Calculations on the (010) surface of Hg2Zn2STe3 (Cm) (8.7 Å film) with DFT (PBEsol) yield an ionization energy of 5.31 eV. With DFT (PBEsol), we obtain for Ca2MgAsBi (Cmc21, no. 36) a formation energy from the elements of -0.91 eV/atom. With SG4, we obtain for RbAg2AuSe2 (C2/m, no. 12) a formation energy from the elements of -0.35 eV/atom. With PBEsol+D3(BJ), we obtain for a (101)-oriented Na4SnSe4 surface (P-421c, no. 114) (10.8 Å thin film) an ionization energy of 4.70 eV. Calculations on Ir2Co8NiPt (C2, no. 5) with DFT (PBEsol) yield a mean Ni–neighbor distance (12 nearest neighbors) of 2.509 Å and a mean Pt–neighbor distance (12 nearest neighbors) of 2.572 Å. Calculations on a film with its surfaces parallel to the (110) planes of Mg3RhCu2 (t ≈ 9 Å, outermost Mg atoms replaced with Zn) with DFT (r2SCAN) (remark: doubtful) yield a N(E) within ~0.2 eV of EF of 0.493 states/eV per atom. Calculations on the point defect Sb_{Se} (next to 3 Zr) in Hf2ZrSe2Te4 (P3m1, no. 156) (substituted fraction x = 1/8) with r²SCAN+D3(BJ) yield a N(E) within ~0.4 eV of EF of 0.190 states/eV per atom. With DFT (LDA), we obtain for CePd2Zn3 (P6/mmm, no. 191) a N(E) within ~0.4 eV of EF of 1.929 states/eV per atom, a spin polarization near EF of 37.90 % and a maximum atom-resolved spin moment of 0.549 μ_B. With r²SCAN+D3(BJ), we obtain for a neutral O vacancy (4-fold site) in Ag2In2GeO6 (C2/m) (33-atom cell, from the pure elements) a defect formation energy of 3.71 eV. Calculations on a (100)-oriented orthorhombic perovskite YGaO3 surface (11.1 Å thin film) with hybrid DFT (HSE06) yield a ⟨dNN⟩ of 1.995 Å, a film thickness (nucleus to nucleus) of 10.04 Å and a shortest interatomic distance d_min of 1.877 Å. With DFT (r2SCAN), we obtain for the (110) surface of Zr3GeO (Cmcm) (13.4 Å film) a work function of 3.62 eV. Calculations on the point defect Bi_{Te} (site 4 of 5) in Hg5ZnSeTe5 (P1, no. 1) (substituted fraction x = 1/15) with r²SCAN-L (remark: doubtful: it includes the strain energy of another functional's geometry) yield an energy of substitution of 1.34 eV.